Simulation summary

- In_6 on clean Si(100)-p(2×2) with buckled dimers, lowest-energy isomer identified, without surface reaction: r2SCAN+rVV10 (remark: this method missed its lab check; the flat form isn't level) cluster binding energy per atom vs. separated adatoms on the surface (positive = bound) 0.34 eV, energy required to detach a single atom from the cluster onto the bare surface as an isolated adatom 0.18 eV, mean adsorption energy per atom relative to free atoms (positive = exothermic) 3.10 eV, fragmentation energy into adsorbed clusters of 4 and 2 atoms 0.12 eV, fragmentation energy into adsorbed clusters of 3 and 3 atoms 0.00 eV
- In_5 cluster supported on bare rutile TiO2(110), lowest-energy isomer identified, without surface reaction: rev-vdW-DF2 (remark: the same calculation in r2SCAN+rVV10 missed its lab check; a larger cell may hold a lower, longer shape; depends on the slab's thickness) cluster binding energy per atom vs. separated adatoms on the surface (positive = bound) -0.46 eV, mean adsorption energy per atom relative to free atoms (positive = exothermic) 2.22 eV
- Mg2 cluster adsorbed on monolayer MoSe2, lowest-energy isomer identified, without surface reaction: HSE06+D3(BJ)//r2SCAN+rVV10 (remark: the same calculation in r2SCAN+rVV10 missed its lab check) cluster binding energy per atom vs. separated adatoms on the surface (positive = bound) 0.20 eV, energy required to detach a single atom from the cluster onto the bare surface as an isolated adatom 0.40 eV, mean adsorption energy per atom relative to free atoms (positive = exothermic) 0.70 eV
- a 2-atom Bi cluster on hydroxylated α-Al2O3(0001), with 15.3 bridging OH per nm², lowest form found, unreacted with the surface: HSE06+D3(BJ)//r2SCAN+rVV10 (remark: the same calculation in r2SCAN+rVV10 missed its lab check; the flat form isn't level) cluster binding energy per atom vs. separated adatoms on the surface (positive = bound) 1.11 eV, energy required to detach a single atom from the cluster onto the bare surface as an isolated adatom 2.22 eV, mean adsorption energy per atom relative to free atoms (positive = exothermic) 1.61 eV
- clean TiC(100) surface with an adsorbed In_4 cluster, lowest-energy isomer identified, without surface reaction: r2SCAN+rVV10 (remark: this method missed its lab check) cluster binding energy per atom vs. separated adatoms on the surface (positive = bound) 0.36 eV, energy required to detach a single atom from the cluster onto the bare surface as an isolated adatom 0.86 eV, mean adsorption energy per atom relative to free atoms (positive = exothermic) 2.66 eV, fragmentation energy into adsorbed clusters of 2 and 2 atoms 1.30 eV
- a 2-atom Al cluster on bare Ge(100), with buckled dimers (p(2×2)), lowest form found, unreacted with the surface: rev-vdW-DF2 (remark: the same calculation in r2SCAN+rVV10 missed its lab check; may include a change of the surface itself; the intact adatom is only metastable) cluster binding energy per atom vs. separated adatoms on the surface (positive = bound) 0.63 eV, energy required to detach a single atom from the cluster onto the bare surface as an isolated adatom 1.26 eV
- a 4-atom Pd cluster on Ir(111), lowest form found, unreacted with the surface: RPBE (remark: the same calculation in r2SCAN+rVV10 missed its lab check) cluster binding energy per atom vs. separated adatoms on the surface (positive = bound) 0.13 eV, energy required to detach a single atom from the cluster onto the bare surface as an isolated adatom 0.20 eV, mean adsorption energy per atom relative to free atoms (positive = exothermic) 3.07 eV, fragmentation energy into adsorbed clusters of 2 and 2 atoms 0.31 eV
- 6-atom gold cluster on oxygen-covered Mo(110) (1/2 monolayer, three-fold hollows, 2×1), lowest-energy isomer identified, without surface reaction: r2SCAN+rVV10 (remark: this method missed its lab check; a larger cell may hold a lower, longer shape) cluster binding energy per atom vs. separated adatoms on the surface (positive = bound) -0.01 eV, energy required to detach a single atom from the cluster onto the bare surface as an isolated adatom 0.14 eV, ΔE per atom relative to bulk metal 0.50 eV, mean adsorption energy per atom relative to free atoms (positive = exothermic) 3.32 eV, fragmentation energy into adsorbed clusters of 4 and 2 atoms -0.33 eV, fragmentation energy into adsorbed clusters of 3 and 3 atoms -1.15 eV
- a 6-atom Zn cluster on Ag(111), lowest form found, unreacted with the surface: r2SCAN+rVV10 (remark: this method missed its lab check) cluster binding energy per atom vs. separated adatoms on the surface (positive = bound) 0.32 eV, energy required to detach a single atom from the cluster onto the bare surface as an isolated adatom 0.57 eV, ΔE per atom relative to bulk metal 0.29 eV, mean adsorption energy per atom relative to free atoms (positive = exothermic) 1.40 eV, fragmentation energy into adsorbed clusters of 4 and 2 atoms 0.95 eV, fragmentation energy into adsorbed clusters of 3 and 3 atoms 0.71 eV
- a 6-atom Pd cluster on bare RuO2(110), lowest form found, unreacted with the surface: r2SCAN+rVV10 (remark: this method missed its lab check; the slab's magnetism may be an artefact) cluster binding energy per atom vs. separated adatoms on the surface (positive = bound) 0.80 eV, energy required to detach a single atom from the cluster onto the bare surface as an isolated adatom 0.55 eV, mean adsorption energy per atom relative to free atoms (positive = exothermic) 3.41 eV, fragmentation energy into adsorbed clusters of 4 and 2 atoms 1.41 eV, fragmentation energy into adsorbed clusters of 3 and 3 atoms 1.53 eV
- 2-atom Pd cluster on TiN(111) capped by 1 ML O occupying the N sites of the following layer, lowest-energy isomer identified, without surface reaction: PBEsol (remark: the same calculation in r2SCAN+rVV10 missed its lab check; an idealized termination) cluster binding energy per atom vs. separated adatoms on the surface (positive = bound) 0.14 eV, energy required to detach a single atom from the cluster onto the bare surface as an isolated adatom 0.28 eV, ΔE per atom relative to bulk metal 2.53 eV, mean adsorption energy per atom relative to free atoms (positive = exothermic) 1.91 eV